Compound & Space group & Theory & Remark & Result & observed \\
\hline
SrSiO$_{3}$ (10-1) (C2/c) on a NiBr$_{2}$ (0001) (R-3m) substrate & - & r2SCAN+rVV10 with HSE06 band edges & - & E$_{v}$(SrSiO$_{3}$) - E$_{v}$(NiBr$_{2}$) -0.825 eV; E$_{c}$(SrSiO$_{3}$) - E$_{c}$(NiBr$_{2}$) 2.35 eV & - \\
alpha-Al$_{2}$O$_{3}$ & R-3c & r²SCAN & - & mass per unit volume 3.99 g/cc; E$_{hull}$ (compound itself excluded from the hull) -313 meV/atom; crystal binding energy relative to isolated atoms 6.45 eV atom⁻¹ & density = 3.97 g/cm³ (α (corundum), 298 K), cohesive energy = 6.38 eV per atom (rhombohedral, atomization enthalpy at 298 K, thermochemical cycle) \\
NaBr (110) (Fm-3m) on a RbYS$_{2}$ (10-14) (R-3m) substrate, fit 2 & - & r2SCAN+rVV10 with HSE06 band edges & - & E$_{v}$(NaBr) - E$_{v}$(RbYS$_{2}$) -1.82 eV; E$_{c}$(NaBr) - E$_{c}$(RbYS$_{2}$) 0.301 eV & - \\
MgI$_{2}$ (01-11) (P-3m1) on a MgSiAs$_{2}$ (110) (I-42d) substrate & - & r2SCAN+rVV10 with HSE06 band edges & - & E$_{v}$(MgI$_{2}$) - E$_{v}$(MgSiAs$_{2}$) -0.908 eV; E$_{c}$(MgI$_{2}$) - E$_{c}$(MgSiAs$_{2}$) 1.47 eV & - \\
Im-3m Mo(110) on C2 Ni5Ge3(110) & - & r2SCAN+rVV10 & - & work of separation per unit area 4.09 J/m²; shortest distance across the interface 2.42 Å; contact potential difference Φ(Mo) − Φ(Ni$_{5}$Ge$_{3}$) -0.0368 eV & - \\
CaZrO$_{3}$ (100) (Pnma) on a Cu$_{2}$WS$_{4}$ (001) (I-42m) substrate & - & r2SCAN+rVV10 with HSE06 band edges & - & E$_{v}$(CaZrO$_{3}$) - E$_{v}$(Cu$_{2}$WS$_{4}$) -0.974 eV; E$_{c}$(CaZrO$_{3}$) - E$_{c}$(Cu$_{2}$WS$_{4}$) 2.36 eV & - \\
Fm-3m CaO(100) on P2/c MgWO4(11-1), fit 2 & - & r2SCAN+rVV10 & - & work of separation per unit area 1.00 J/m²; shortest distance across the interface 1.96 Å; interfacial dipole shift -2.55 eV & - \\
CdCl$_{2}$ (0001) (R-3m) on a Mg$_{4}$Nb$_{2}$O$_{9}$ (0001) (P-3c1) substrate & - & r2SCAN+rVV10 with HSE06 band edges & - & E$_{v}$(CdCl$_{2}$) - E$_{v}$(Mg$_{4}$Nb$_{2}$O$_{9}$) -2.21 eV; E$_{c}$(CdCl$_{2}$) - E$_{c}$(Mg$_{4}$Nb$_{2}$O$_{9}$) -2.60 eV & - \\
Ba in Cu & - & r²SCAN & - & stacking-fault formation energy per unit area in the pure metal 51.1 mJ/m²; volume change per solute atom 25.4 Å3 & - \\
PtS2 on SiH & - & r2SCAN+rVV10 with HSE06 band edges & this method failed a lab check: barrier for holes & E$_{v}$(SiH) - E$_{v}$(PtS$_{2}$) 1.36 eV & - \\
BaSe (100) (Fm-3m) on top of BaS$_{3}$ (100) (P-42$_{1}$m), fit 2 & - & r2SCAN+rVV10 & - & work of separation per unit area 0.421 J/m²; shortest distance across the interface 3.02 Å; interfacial dipole shift -0.531 eV & - \\
TiS$_{2}$/1L WSe$_{2}$ contact & - & r2SCAN+rVV10 & - & work of separation without relaxation 0.301 J/m²; sheet-to-surface distance 3.33 Å; WF of the contact 5.93 eV; vacuum-level shift ΔE$_{vac}$ upon sheet adsorption -0.569 eV & - \\
CaCu2O4 & I41/a & GGA-PBEsol & - & total magnetic moment per atom 0.0 μB per atom & - \\
Li$_{2}$O (111) (Fm-3m) on top of MoSe$_{2}$ (0001) (P6$_{3}$/mmc) & - & r2SCAN+rVV10 & - & work of separation per unit area 0.379 J/m²; shortest distance across the interface 3.12 Å; interfacial dipole shift -0.649 eV & - \\
InAs/In0.25Ga0.75As0.75Sb0.25 on InP(001) & - & HSE06 + SOC & - & E$_{c}$(In$_{0.25}$Ga$_{0.75}$As$_{0.75}$Sb$_{0.25}$) - E$_{c}$(InAs) 0.338 eV; E$_{v}$(InAs) - E$_{v}$(In$_{0.25}$Ga$_{0.75}$As$_{0.75}$Sb$_{0.25}$) -0.123 eV; calculated band gap E$_{g}$ of InAs 0.319 eV; calculated band gap E$_{g}$ of In$_{0.25}$Ga$_{0.75}$As$_{0.75}$Sb$_{0.25}$ 0.534 eV & - \\
ZnSe (110) (F-43m) on top of AlP (110) (F-43m) & - & r2SCAN+rVV10 & - & work of separation per unit area 1.72 J/m²; shortest distance across the interface 2.31 Å; interfacial dipole shift -0.0925 eV & - \\
LaKO$_{2}$ & R-3m & r²SCAN & - & calculated E$_{g}$ 4.2 eV & - \\
Mg$_{2}$Si (110) (Fm-3m) on top of MgO (100) (Fm-3m) & - & r2SCAN+rVV10 & - & work of separation per unit area 0.491 J/m²; shortest distance across the interface 2.10 Å; interfacial dipole shift 1.26 eV & - \\
junction between In$_{0.375}$Ga$_{0.625}$Sb and AlAs$_{0.3125}$Sb$_{0.6875}$, strained to In$_{0.125}$Al$_{0.875}$Sb (001) & - & HSE06 + SOC & - & E$_{c}$(AlAs$_{0.3125}$Sb$_{0.6875}$) - E$_{c}$(In$_{0.375}$Ga$_{0.625}$Sb) 0.413 eV; E$_{v}$(In$_{0.375}$Ga$_{0.625}$Sb) - E$_{v}$(AlAs$_{0.3125}$Sb$_{0.6875}$) 0.495 eV; calculated band gap E$_{g}$ of In$_{0.375}$Ga$_{0.625}$Sb 0.283 eV; calculated band gap E$_{g}$ of AlAs$_{0.3125}$Sb$_{0.6875}$ 1.19 eV & - \\
MgF$_{2}$ (101) (P4$_{2}$/mnm) on a CaAl$_{4}$O$_{7}$ (100) (C2/c) substrate & - & r2SCAN+rVV10 with HSE06 band edges & - & E$_{v}$(MgF$_{2}$) - E$_{v}$(CaAl$_{4}$O$_{7}$) -2.35 eV; E$_{c}$(MgF$_{2}$) - E$_{c}$(CaAl$_{4}$O$_{7}$) 1.40 eV & - \\
Sn$_{2}$CuLu$_{6}$ & P-62m & r2SCAN+rVV10 & - & formation energy -0.5 eV atom⁻¹ & - \\
Ta$_{3}$S$_{2}$ (010) (Aem2) on top of BaSiN$_{2}$ (010) (Cmce) & - & r2SCAN+rVV10 & this method failed a lab check: work of separation & work of separation per unit area 0.589 J/m² & - \\
CaF$_{2}$ (111) (Fm-3m) on top of RbHoO$_{2}$ (10-14) (R-3m) & - & r2SCAN+rVV10 & - & work of separation per unit area 0.621 J/m²; shortest distance across the interface 2.38 Å; interfacial dipole shift 1.24 eV & - \\
LaZn (100) (Pm-3m)/B$_{4}$C (010) (Cm) stack & - & r2SCAN+rVV10 with HSE06 band edges & this method failed a lab check: a barrier's change between two metals on one substrate & n-SBH 1.93 eV; p-SBH 1.85 eV & - \\
Ti (11-20)/1L SnS$_{2}$ contact & - & r2SCAN+rVV10 & the sheet didn't stay whole & work of separation without relaxation 10.5 J/m²; sheet-to-surface distance 0.743 Å; WF of the contact 3.27 eV; vacuum-level shift ΔE$_{vac}$ upon sheet adsorption 1.89 eV & - \\
Ta$_{2}$CuNaO$_{6}$ & P4$_{2}$/nmc & HSE06 & - & calculated E$_{g}$ 1.3 eV & - \\
F-43m CuBr(111)B on P63mc ZnS(0001)A [4H polytype], fit 2 & - & r2SCAN+rVV10 with HSE06 band edges & - & E$_{v}$(CuBr) - E$_{v}$(ZnS) 1.12 eV; E$_{c}$(CuBr) - E$_{c}$(ZnS) -0.133 eV & - \\
junction between In$_{0.8125}$Ga$_{0.1875}$As and In$_{0.5}$Al$_{0.1875}$Ga$_{0.3125}$As, strained to InP (001) & - & HSE06 + SOC & - & E$_{c}$(In$_{0.5}$Al$_{0.1875}$Ga$_{0.3125}$As) - E$_{c}$(In$_{0.8125}$Ga$_{0.1875}$As) 0.317 eV; E$_{v}$(In$_{0.8125}$Ga$_{0.1875}$As) - E$_{v}$(In$_{0.5}$Al$_{0.1875}$Ga$_{0.3125}$As) 0.192 eV; calculated band gap E$_{g}$ of In$_{0.8125}$Ga$_{0.1875}$As 0.421 eV; calculated band gap E$_{g}$ of In$_{0.5}$Al$_{0.1875}$Ga$_{0.3125}$As 0.931 eV & - \\
Fm-3m CaO(100) on Pm-3m Ca3SnO(100) & - & r2SCAN+rVV10 & - & work of separation per unit area 0.978 J/m²; shortest distance across the interface 2.29 Å; interfacial dipole shift -0.843 eV & - \\
bilayer AcTe2Se & - & r2SCAN+rVV10 & this method failed a lab check: work of separation & separation energy per unit area 0.353 J/m² & - \\
Ba$_{2}$Nb$_{5}$O$_{9}$ (001) (P4/mmm) on top of BeTe (110) (F-43m) & - & r2SCAN+rVV10 & - & shortest distance across the interface 3.56 Å; interfacial dipole shift -1.21 eV & - \\
Pmc21 AlInN2(010) [wurtzite (10-10)] on P63/mmc MoS2(0001) & - & r2SCAN+rVV10 with HSE06 band edges & - & E$_{v}$(AlInN$_{2}$) - E$_{v}$(MoS$_{2}$) -0.218 eV; E$_{c}$(AlInN$_{2}$) - E$_{c}$(MoS$_{2}$) 0.851 eV & - \\